Crystal  Space group  Theory  Result
Fe2MnAl  P4/mmm  DFT-r2SCAN  width of hyperbolic range 0.00 eV; mean interband ε2 from 800 to 2500 nm 43
InAsSe3  C2/m  GW (G0W0 from r2SCAN)  calculated least direct gap 1.20 eV; quasiparticle weight at valence top 0.75; quasiparticle weight at conduction bottom 0.77; calculated band gap with spin-orbit coupling 1.19 eV; calculated least direct gap with spin-orbit coupling 1.19 eV